Task: estimate the r²SCAN+rVV10 with the gap of HSE06, with independent particles result for Ba2OS (space group Pmmn).
Answer: film's extinction coefficient k at 193 nm 0.99 and film's refractive index n at 193 nm 2.44

Task: estimate the HSE06 without spin-orbit coupling, at 300 K result for the rhodium oxide Rh2O3 (space group Pbcn) (carriers: holes).
Answer: density-of-states mass of the holes in HSE06 without spin-orbit coupling 5.26 mₑ